DFT results

## yttrium copper silicide (YCuSi) (P63/mmc), gap: HSE06
an index that was given by hand results
remark: with an index that was given by hand
mask ΔBF between two pitches: 9.8 nm
thickness giving an optical density (OD) of 3 at a wavelength of 193 nm: 42 nm
dense-line contrast of the mask: 92.1 %
film RI at 193 nm: 1.47
optical constant k of the film at 193 nm: 2.60